{"formula": "α-cristobalite SiO2(101) with 2.4 OSiMe3 and 2.4 OH per nm²", "case": "reaction O-H* + HfCl4 → O-HfCl3* + HCl (first ligand exchange), in-plane supercell area 1.63 nm²", "xc": "r²SCAN+rVV10", "Bader charge of the reacting O atom at the transition state [e]": -1.49, "Bader charge of the reacting H atom at the transition state [e]": 0.48, "Bader charge of the reacting Hf atom at the transition state [e]": 2.49, "Bader charge of the reacting Cl atom at the transition state [e]": -0.47}
{"formula": "L12 Ni3Si(111) with a flat, clean surface", "case": "primitive surface cell", "xc": "r²SCAN + Boltzmann transport", "remark": "this method missed its lab check on pure metals", "diffuseness 1 - p of electron scattering (share of drift momentum lost, 0 if specular)": 0.633, "added resistivity times thickness per surface of a thick film [μΩ cm nm]": 31.91, "diffuseness 1 - p of electron scattering (share of drift momentum lost, 0 if specular) (before relaxation)": 0.636, "added resistivity times thickness per surface of a thick film (if it were fully diffuse) [μΩ cm nm]": 50.37}